Calculated properties

## HoScSe [P4/nmm, tetragonal]
r2SCAN results
mean surface energy of the equilibrium shape: 0.61 J/m²
share of the equilibrium shape on its main form of face: 54 %
flatness of the equilibrium shape: 2.25
elongation of the equilibrium shape: 1
sphericity of the equilibrium shape: 0.76
formation energy of a 5 nm particle: -1.173 eV per atom

## PbHg2Sc3Hf3N5 [P3m1]
r2SCAN results
mean surface energy of the equilibrium shape: 0.61 J/m²
share of the equilibrium shape on its main form of face: 67 %
flatness of the equilibrium shape: 4
elongation of the equilibrium shape: 1
sphericity of the equilibrium shape: 0.64
formation energy of a 5 nm particle: -1.414 eV per atom

## Fe4Ge2B [I4/mcm]
r2SCAN results
mean surface energy of the equilibrium shape: 1.25 J/m²
share of the equilibrium shape on its main form of face: 59 %
flatness of the equilibrium shape: 1
elongation of the equilibrium shape: 1.44
sphericity of the equilibrium shape: 0.89
formation energy of a 5 nm particle: 0.070 eV per atom

## α-quartz germanium(IV) oxide
r2SCAN results
remark: with most of the surface rearranged
mean surface energy of the equilibrium shape: 1.10 J/m²
share of the equilibrium shape on its main form of face: 31 %
elongation of the equilibrium shape: 1
sphericity of the equilibrium shape: 0.91

## K2SnS3 [P-1]
r2SCAN+rVV10 results
mean surface energy of the equilibrium shape: 0.26 J/m²
share of the equilibrium shape on its main form of face: 19 %
flatness of the equilibrium shape: 1.31
elongation of the equilibrium shape: 1.24
sphericity of the equilibrium shape: 0.88
formation energy of a 5 nm particle: -1.037 eV per atom

## Mg16O15 [Pmmm, orthorhombic]
r2SCAN results
mean surface energy of the equilibrium shape: 0.32 J/m²
share of the equilibrium shape on its main form of face: 79 %
flatness of the equilibrium shape: 7.68
elongation of the equilibrium shape: 1.01
sphericity of the equilibrium shape: 0.49
formation energy of a 5 nm particle: -2.697 eV per atom

## In3W4N6 [P-6m2, hexagonal]
r2SCAN+rVV10 results
mean surface energy of the equilibrium shape: 1.19 J/m²
share of the equilibrium shape on its main form of face: 60 %
flatness of the equilibrium shape: 3.18
elongation of the equilibrium shape: 1
sphericity of the equilibrium shape: 0.74
formation energy of a 5 nm particle: -0.312 eV per atom

## CsLa5Ni12Ge12 [P2/c, monoclinic]
r2SCAN results
mean surface energy of the equilibrium shape: 0.64 J/m²
share of the equilibrium shape on its main form of face: 63 %
flatness of the equilibrium shape: 3.88
elongation of the equilibrium shape: 1.02
formation energy of a 5 nm particle: -0.479 eV per atom

## MgZrHgB3 [P-3m1, trigonal]
r2SCAN results
mean surface energy of the equilibrium shape: 1.14 J/m²
share of the equilibrium shape on its main form of face: 57 %
flatness of the equilibrium shape: 2.92
elongation of the equilibrium shape: 1
sphericity of the equilibrium shape: 0.77
formation energy of a 5 nm particle: -0.434 eV per atom

## PrC12Br2 [C2/m, monoclinic]
r2SCAN+rVV10 results
remark: with most of the surface rearranged
mean surface energy of the equilibrium shape: 0.36 J/m²
share of the equilibrium shape on its main form of face: 84 %
flatness of the equilibrium shape: 14.84
elongation of the equilibrium shape: 1.13
sphericity of the equilibrium shape: 0.34

## K2Mg5B4N8 [C2/c, monoclinic]
r2SCAN results
mean surface energy of the equilibrium shape: 0.47 J/m²
share of the equilibrium shape on its main form of face: 56 %
flatness of the equilibrium shape: 2.91

## Na2BaCu4O8 [Immm, orthorhombic]
r2SCAN results
mean surface energy of the equilibrium shape: 0.44 J/m²
share of the equilibrium shape on its main form of face: 68 %
flatness of the equilibrium shape: 1.78
elongation of the equilibrium shape: 1.85
sphericity of the equilibrium shape: 0.77
formation energy of a 5 nm particle: -1.203 eV per atom